AlSb (F-43m), coherent twin boundary on (111), a rotation twin, under 3% compressive strain along the plane's normal, counting the work against that constant stress | LDA on r2SCAN geometries (remark: not checked against measurements) | fault energy 14.7 mJ/m²
hexagonal Ta4AlC3 (P63/mmc, no. 194), r2SCAN-relaxed structure | r2SCAN + spin-orbit coupling + Boltzmann transport with a constant relaxation time (remark: the same calculation in r2SCAN missed its lab check on Hall coefficients for a constant mean free path) | ordinary weak-field Hall coefficient at 295 K (negative if electron-like) (field along a) -8.33 ×10⁻¹⁰ m³/C | ordinary weak-field Hall coefficient at 295 K (negative if electron-like) (field along c) -1.11 ×10⁻¹⁰ m³/C | ordinary weak-field Hall coefficient at 295 K (negative if electron-like) (averaged over directions) -5.92 ×10⁻¹⁰ m³/C
hexagonal ZnO (P63mc, no. 186), interstitial He atom at the (11-20) PSF, shift vector 1/2[1-101], supercell charge 0 | PBEsol on r2SCAN geometries (remark: not checked against measurements) | segregation energy (on the lowest site in the fault, negative if bound) -0.688 eV
dication [Ni(C2H8N2)(H2O)4]²⁺ in water, octahedral, triplet, ligand bound by 2 amine N; ligand, in any protonation state: ethylenediamine | B3LYP-D4/C-PCM with no outer waters | highest harmonic wavenumber 3828 cm-1
beta-Si3N4, C at the Si position (C(Si)), charge -1, spin 1/2, about C1 symmetry, nucleus: Si with 4 N at 1.72 to 1.79 Å, 3.0 Å from the atom with the most spin | PBEsol on HSE06 geometries (remark: this charge is never the stable one; the isotropic part lacks core polarization) | isotropic ²⁹Si hyperfine coupling a -77.3 MHz | axial ²⁹Si hyperfine coupling b (A∥ = a + 2b) -4.09 MHz
BN(C(CH3)(NCH3))(CH3)* → Me-amd* + B* on Ir(111), Me-amd: N,N'-dimethylacetamidinate | RPBE//rev-vdW-DF2 | activation barrier from the adsorbed reactant 1.78 eV
the gas-phase dissociative electron attachment e⁻ + PbCl → Pb + Cl⁻ | CCSD(T)//ωB97X-D3(BJ) (remark: not checked against measurements; an atom's spin-orbit lowering may be too small) | thermochemical threshold energy at 0 K -0.30 eV
the gas-phase reaction Si(CF3)(OMe)3 → Si(CF3)(OMe)2 + OMe | a collision-limit estimate on ωB97M-V//PBE0-D3(BJ) (remark: not checked against measurements) | log10 of an upper bound on the high-pressure rate constant in s⁻¹ (200 °C) -36.9 | log10 of an upper bound on the high-pressure rate constant in s⁻¹ (300 °C) -27.0 | log10 of an upper bound on the high-pressure rate constant in s⁻¹ (400 °C) -20.0
amorphous GaZnO_x (Ga/Zn = 1/1), O atom (bonded to 2 Ga and 1 Zn; 2.71 Å from the defect) at interstitial H (charge +1; as a hydroxyl; nearest metals Zn at 2.3 Å, Zn at 2.4 Å, Zn at 2.5 Å, Zn at 2.8 Å and Zn at 3.2 Å) | LAK on r2SCAN geometries (remark: such values missed their lab check; a learned potential made the glass) | quadrupole coupling C_Q of ¹⁷O 5.02 MHz
electron-induced dipolar dissociation of gaseous MoO2Br into O⁻ and MoOBr⁺ | B2GP-PLYP-D3(BJ)//ωB97X-D3(BJ) (remark: not checked against measurements) | thermochemical threshold energy at 0 K 13.20 eV
tetragonal (P42/nmc) HfO2 co-doped with 3.12 at.% Al and 3.12 at.% Nb (cation basis), fully relaxed, single Hf30AlNbO64 SQS | r2SCAN+rVV10 (remark: the tetragonal cell is distorted, and is tetragonal only on average; the cell is held, and may deform if free) | effective polar phonon frequency 191 cm-1
amorphous oxide with a metal composition of In:Ga:Zn = 1:1:2, In atom (neighbours O at 2.03, 2.05, 2.14, 2.16 and 2.62 Å; nearest metal Zn at 3.12 Å; 4.28 Å from the defect) at an O vacancy (charge +1; the missing O was bonded to 2 Ga and 1 Zn; nearest metals Ga at 1.9 Å, Zn at 2.6 Å, Ga at 2.9 Å, Zn at 3.1 Å and Zn at 3.2 Å) | LAK on r2SCAN geometries (remark: not checked against measurements; a learned potential made the glass; the isotropic part lacks core polarization; this form is never the stable one in HSE06) | isotropic ¹¹⁵In hyperfine coupling 44.4 MHz | principal ¹¹⁵In hyperfine value (smallest in size) 42.4 MHz | principal ¹¹⁵In hyperfine value (middle in size) 43.1 MHz | principal ¹¹⁵In hyperfine value (largest in size) 47.6 MHz
InGaZnO4 (P2/m), N on O's site next to N on O's site, Ga and Zn ordered in rows, charge +3, spin 1/2, on the O site with 2 Ga and 2 Zn at a mean 1.99 Å and the O site with 1 Ga and 3 In at a mean 2.15 Å, about Cs symmetry, nucleus: N with 1 N at 1.18 Å and 1 Ga at 1.98 Å, part of the defect, 1.18 Å from the atom with the most spin | r2SCAN on HSE06 geometries | quadrupole coupling eQVzz/h of ¹⁴N 3.89 MHz | net spin on the atom (in its Voronoi cell) 0.278 electrons
COH adsorbed on Mo(110) | optB88-vdW//rev-vdW-DF2 (remark: the same calculation in rev-vdW-DF2 missed its lab check) | formation energy (against CH4(g), H2O(g) and H2(g)) 0.92 eV
thermal Ru ALD on Ru(10-15) using Ru(C6H6)(chd) followed by O2, doses: 10 Pa for 2 s then 100 Pa for 10 s, with 5 s purges, chd: 1,3-cyclohexadiene | a mean-field microkinetic model on optB88-vdW//rev-vdW-DF2 (worse than guessing on published processes) (remark: this model missed its lab check; every site acts as a step edge in the model; the precursor already loosens a ligand as it lands; the model has no sink for the precursor's carbon, so any that stays limits growth; saturation is unsure, as dense layers rebuild the surface; no growth of Ru, with solid RuO2 favoured; that may be false, as this functional puts deposition too far uphill) | net Ru growth per cycle (100 °C) 0.00 atoms/nm² | net Ru growth per cycle (200 °C) 0.00 atoms/nm²
Al2SiO5 (amorphous), reaction Si-O + H2O → Si-OH + H-O of one molecule with one Si-O bond, scission of one typical 1.66 Å bond, first shell of attacked Si: 4 O, of departing O: 1 Si + 2 Al, O-centered angles involving this bond 106° and 116° | rev-vdW-DF2 on r2SCAN+rVV10 geometries (remark: barely checked against measurements; a learned potential made the glass; other bonds change too; probably about 0.2 eV too low, to judge by coupled cluster on molecules; the search is unsure in glasses with a metal; the highest of 2 saddles; the attacked bond doesn't fully break; a higher saddle may lie on the way) | transition-state energy (relative to the free gas and the empty glass) 1.25 eV
gaseous Bi(SiH3), name: (silyl)bismuth | B2GP-PLYP-D3(BJ)//ωB97X-D3(BJ) (remark: the singlet is spin-contaminated, so the true gap is probably about twice this) | electronic energy of the singlet relative to the triplet 0.30 eV
a shorted capacitor of wurtzite Al0.67Sc0.33N (0001) between B-ended ZrB2(0001) electrodes, 8 cation planes thick, ordered alloy with zigzag chains of the rarer cation, AlB2-type ZrB2 strained to fit the film, abrupt single-domain model, planes counted from the interface that the polarization points away from | r2SCAN+rVV10 (remark: not checked against measurements) | out-of-plane polar cation-anion offset in cation plane 1 0.46 Å | out-of-plane polar cation-anion offset in cation plane 2 0.55 Å | out-of-plane polar cation-anion offset in cation plane 3 0.55 Å | out-of-plane polar cation-anion offset in cation plane 4 0.54 Å | out-of-plane polar cation-anion offset in cation plane 5 0.54 Å | out-of-plane polar cation-anion offset in cation plane 6 0.54 Å
Lu2Ni2In (P4/mbm), r2SCAN structure | PBEsol + Boltzmann transport with a constant relaxation time (remark: the same calculation in r2SCAN missed its lab check on Hall coefficients for a constant mean free path) | ordinary weak-field Hall coefficient at 295 K (negative if electron-like) (field along a) -1.45 ×10⁻¹⁰ m³/C | ordinary weak-field Hall coefficient at 295 K (negative if electron-like) (field along c) -1.93 ×10⁻¹⁰ m³/C | ordinary weak-field Hall coefficient at 295 K (negative if electron-like) (averaged over directions) -1.61 ×10⁻¹⁰ m³/C
MoSi2, (3 2 -1) free surface, C11b structure, unreconstructed, vicinal to (110), second lowest-energy edge termination in PBEsol at midway chemical potentials, whose least coordinated atom is Si with 5 neighbours, with 1 more Si atom per period than the crystal and its terraces would have | PBEsol (remark: not checked against measurements) | surface energy (chemical potentials midway between the pure elements' limits) 2.66 J/m2
one indium atom on an unsupported 1T-phase PtSe2 monolayer with one selenium vacancy on the upper side, at the top of the penetration barrier | r2SCAN+rVV10 (remark: the highest hop lies on one face, not in the crossing) | deformation energy of the sheet 2.76 eV
gas-phase elimination of the NH2⁻ anion from Cu(NH2)2⁻ to leave Cu(NH2) | ωB97M-V//ωB97X-D3(BJ) (remark: not checked against measurements; the double hybrid and the other functionals disagree) | dissociation energy at 0 K 3.70 eV
amorphous TiO2 with 4.1 OH per nm², carrying the product of O-H* + MoCl5 → O-MoCl4* + HCl, reaction MoCl4* + H2 → MoHCl3* + HCl, 10 Pa gas pressure, 1.46 nm² cell | transition-state theory on r2SCAN+rVV10 (remark: not checked against measurements; one patch of a glass that a learned potential made) | log10 of the net rate per site in s⁻¹, ignoring competing reactions (150 °C) -12.9 | log10 of the net rate per site in s⁻¹, ignoring competing reactions (250 °C) -9.4 | log10 of the net rate per site in s⁻¹, ignoring competing reactions (350 °C) -7.0 | log10 of the net rate per site in s⁻¹, ignoring competing reactions (450 °C) -5.3
HF* → F* + H* on Co/Si-terminated CoSi(100) | harmonic transition-state theory on RPBE//rev-vdW-DF2 | log10 of the forward rate constant in s⁻¹ (200 °C) 7.0 | log10 of the forward rate constant in s⁻¹ (300 °C) 7.8 | log10 of the forward rate constant in s⁻¹ (400 °C) 8.4 | log10 of the backward rate constant in s⁻¹ (300 °C, per site at unit coverages) -0.2 | log10 of the reaction probability per collision from the gas (300 °C) -6.2
polar orthorhombic ZrO2 (space group 29) with a cation-site Ce fraction of 12.5%, (111) growth plane, 0% biaxial strain, disorder represented by a single quasi-random Zr28Ce4O64 supercell | PBEsol (remark: not checked against measurements) | mean static permittivity (at fixed strain) 29.6 | static permittivity normal to the film (at fixed strain) 29.4 | mean optical permittivity 5.83 | static permittivity along the long axis a (at fixed strain) 24.8 | static permittivity along b (at fixed strain) 31.2 | static permittivity along the polar axis c (at fixed strain) 32.8
freestanding (001)-oriented monoclinic HfO2 (P21/c) thin film with a thickness of 6 cation layers, bare slab subjected to a biaxial strain of -1.5% | r2SCAN on r2SCAN+rVV10 geometries (remark: not checked against measurements) | surface energy (mean of both faces, relative to the equally strained crystal) 1.70 J/m2 | energy relative to the bulk monoclinic (P21/c) phase without strain 478.8 meV per cation | energy of the equally strained crystal that it was cut from relative to the bulk monoclinic (P21/c) phase without strain 27.4 meV per cation | magnitude of the difference between its faces' vacuum levels 0.00 eV
[PtCl4(OH)2]2- + Cl- + H+ = [PtCl5(OH)]2- + H2O (aqueous) | DLPNO-CCSD(T)/CBS//B3LYP-D4 plus ωB97M-V/SMD solvation with no outer waters and a literature proton hydration energy (remark: not checked against measurements, and ωB97M-V/SMD's mean absolute error on binding constants is 8.1 log units) | log10 of the equilibrium constant at 25 °C 15.3
the reaction CH3C* → CH2C* + H* on Si-terminated Mo3Si(110) | harmonic transition-state theory on RPBE//rev-vdW-DF2 | log10 of the forward rate constant in s⁻¹ (200 °C) 5.9 | log10 of the forward rate constant in s⁻¹ (300 °C) 7.0 | log10 of the forward rate constant in s⁻¹ (400 °C) 7.8 | log10 of the backward rate constant in s⁻¹ (300 °C, per site at unit coverages) 11.1
diffusion of the interstitial C along the Σ3 (111)[1-10] symmetric tilt grain boundary in CsCl-type RhAl | PBEsol (remark: not checked against measurements) | migration barrier (along [1-10]) 0.77 eV | migration barrier (along [11-2]) 0.77 eV | migration barrier in the easiest direction minus the bulk's 0.24 eV | migration barrier in the easiest direction minus the bulk's, plus the segregation energy -1.90 eV
tetragonal (P42/nmc) ZrO2:Cr with Cr at a cation-site fraction of 18.8% and compensating V_O at an O-site fraction of 4.69%, fully relaxed, single Zr26Cr6O61 SQS | r2SCAN+rVV10 (remark: this method missed its lab check; the tetragonal cell is distorted, and is tetragonal only on average) | mean static permittivity (at fixed strain) 27.4 | lowest principal static permittivity (at fixed strain) 23.2 | middle principal static permittivity (at fixed strain) 27.3 | highest principal static permittivity (at fixed strain) 31.7
the gas-phase dissociation IrCp(PF3)⁺ → Ir(PF3)⁺ + Cp | ωB97M-V//ωB97X-D3(BJ) (remark: not checked against measurements) | dissociation energy at 0 K 4.57 eV
amorphous InGaO_x (In/Ga = 1/2), metal atom (of those within 4 Å) whose 1s level changes most at interstitial H (charge +1) | HSE06 ΔSCF on r2SCAN geometries (remark: not checked against measurements; a learned potential made the glass; some sites include a lasting rearrangement of the glass) | scatter (1σ) of the core-level Ga 2p binding-energy shift (over 7 sites where that is Ga) 0.25 eV